- CdMgTeS [No. 6]: BLYP ΔE_mix vs. Pm MgCdTe₂ and Pm MgCdS₂ 25.59 meV/atom